hexagonal BN, As interstitial defect
functional: r2SCAN+rVV10
Bader charge of the As atom (defect charge -3): -0.76 e

triclinic Ge4S3Se (P-1), As interstitial defect, an ordered alloy
functional: r2SCAN+rVV10
Bader charge of the As atom (defect charge +3): 0.25 e
Bader charge of the As atom (defect charge -1): -0.11 e

pristine AlN(11-20), neutral As atom on N's site, 1.07 nm² cell
functional: r2SCAN+rVV10
remark: charges from the smooth valence density
Bader charge of the As atom (in the top atomic layer): -2.00 e
Bader charge of the As atom (in the second atomic layer): -2.17 e
Bader charge of the As atom (in the third atomic layer): -2.22 e
Bader charge of the As atom (in the fourth atomic layer): -2.21 e
Bader charge of the As atom (in the fifth atomic layer): -2.22 e

clean (110) surface of GaSb, neutral As atom on Sb's site, 1.58 nm² cell
functional: r2SCAN+rVV10
Bader charge of the As atom (in the top atomic layer): -0.63 e
Bader charge of the As atom (in the second atomic layer): -0.73 e
Bader charge of the As atom (in the third atomic layer): -0.71 e
Bader charge of the As atom (in the fourth atomic layer): -0.71 e
Bader charge of the As atom (in the sixth atomic layer): -0.71 e